Q: What does r2SCAN+U shifted to the HSE06 gap give for Na3Cr(PO4)2 [C2/m]?
A: The index of refraction at 589 nm for light polarized 20° from the c-axis is 1.66, the principal refractive index at 589 nm approximately along b* is 1.68 and the refractive index at 589 nm for light polarized at 21° to a is 1.69.

Task: estimate the r2SCAN+rVV10 shifted to the HSE06 gap result for CsI2Br [Pnma].
Answer: refractive index n along [100] at λ = 589 nm 2.85, n<sub>b</sub>(589 nm) 1.79 and refractive index for 589 nm light polarised parallel to the c-axis 2.47

Q: What does r2SCAN+rVV10 shifted to the HSE06 gap give for InPSe2S2 [C2]?
A: The n<sub>b</sub>(589 nm) is 2.61, the index of refraction at 589 nm approximately perpendicular to the bc-plane is 2.63 and the index of refraction at 589 nm for light polarized 9° from the c-axis is 2.70.

Q: What does r2SCAN+rVV10 shifted to the HSE06 gap give for HgCa<sub>2</sub>Br<sub>6</sub> [C2/m, monoclinic]?
A: The refractive index at 589 nm for light polarized at 29° to a is 1.97, the index of refraction at 589 nm for light polarized 41° from the c-axis is 2.00 and the n<sub>b</sub>(589 nm) is 2.01.

Q: What does r2SCAN+rVV10 shifted to the HSE06 gap give for C<sub>6</sub>H<sub>14</sub>F<sub>2</sub>MoN<sub>2</sub>O<sub>4</sub> [C2/c, monoclinic]?
A: The refractive index at 589 nm for light polarized at 19° to a is 1.58, the n<sub>b</sub>(589 nm) is 1.70 and the index of refraction at 589 nm for light polarized 30° from the c-axis is 1.82.

Q: What does r2SCAN+rVV10 shifted to the HSE06 gap give for Sr4PSe2Br [P2/m]?
A: The n<sub>b</sub>(589 nm) is 2.47, the index of refraction at 589 nm for light polarized 38° from the c-axis is 2.51 and the refractive index at 589 nm for light polarized at 19° to a is 2.61.

Task: estimate the r2SCAN shifted to the HSE06 gap result for BaPa(PO4)2 [C2/c].
Answer: index of refraction at 589 nm approximately perpendicular to the bc-plane 1.74, index of refraction at 589 nm for light polarized 9° from the c-axis 1.76 and n<sub>b</sub>(589 nm) 1.77

Task: estimate the r2SCAN shifted to the HSE06 gap result for CuCa<sub>2</sub>O<sub>2</sub>Cl<sub>2</sub> [I4/mmm, tetragonal].
Answer: refractive index at 589 nm (E ⊥ c) 2.14 and refractive index for 589 nm light polarised parallel to the c-axis 1.82

Q: What does r2SCAN+rVV10 shifted to the HSE06 gap give for Ca3SnBr8 [R-3m]?
A: The refractive index at 589 nm (E ⊥ c) is 2.02 and the refractive index for 589 nm light polarised parallel to the c-axis is 1.97.

Task: estimate the r2SCAN shifted to the HSE06 gap result for Sc2Se3 [Fddd].
Answer: refractive index n along [100] at λ = 589 nm 3.36, n<sub>b</sub>(589 nm) 3.30 and refractive index for 589 nm light polarised parallel to the c-axis 3.30

Task: estimate the r2SCAN+rVV10 shifted to the HSE06 gap result for CsPuSeS [R3m].
Answer: refractive index at 589 nm (E ⊥ c) 2.56 and refractive index for 589 nm light polarised parallel to the c-axis 2.21

Task: estimate the r2SCAN shifted to the HSE06 gap result for ReCs<sub>3</sub>O<sub>5</sub> [Cmcm, orthorhombic].
Answer: refractive index n along [100] at λ = 589 nm 2.05, n<sub>b</sub>(589 nm) 1.85 and refractive index for 589 nm light polarised parallel to the c-axis 1.88